First-principles data

crystal  symmetry  functional  site moments without the 4f moments of Er (Ce) [μB]
monoclinic cerium erbium sulfide CeEr3S6  P2_1/m, monoclinic  DFT (r2SCAN)  0.99